Computed values

formula, space group, case, functional, result
orthorhombic zirconium oxide, "Pca2₁, orthorhombic", Re_Zr, DD-RSH-CAM, "distance from the Re atom to its nearest neighbour, O (charge -4) 2.00 Å; displacement of the Re atom from the lattice site (charge -4) 1.00 Å; distance from the Re atom to its nearest neighbour, O (charge -5) 2.02 Å; displacement of the Re atom from the lattice site (charge -5) 1.02 Å"
ferroelectric LiTaO3, R3c, Re on Ta's site, r²SCAN, "distance from the Re atom to its nearest neighbour, O (charge -2) 2.01 Å; displacement of the Re atom from the lattice site (charge -2) 0.10 Å; distance from the Re atom to its nearest neighbour, O (charge -4) 2.00 Å; displacement of the Re atom from the lattice site (charge -4) 0.12 Å"